{"formula": "Ta3NbC4", "sg": "Cmmm", "xc": "GGA-PBEsol", "remark": "doubtful: it includes the strain energy of another functional's geometry", "formation energy [eV atom⁻¹]": -0.66}
{"formula": "ordered AuCl₀.₅I₀.₅", "sg": "No. 166", "xc": "DFT-LDA", "formation energy [eV atom⁻¹]": -0.02}
{"formula": "SnZrSe₄", "sg": "No. 164", "xc": "GGA-PBE", "remark": "doubtful: it includes the strain energy of another functional's geometry", "formation energy [eV atom⁻¹]": -0.84}
{"formula": "NbBiCa₂O₆", "sg": "No. 25", "xc": "GGA-PBEsol", "formation energy [eV atom⁻¹]": -2.38}